Computed values

NbRuRhGa (space group F-43m) by r2SCAN meta-GGA → lowest optical phonon frequency at Γ (imaginary shown as negative) 141.2 1/cm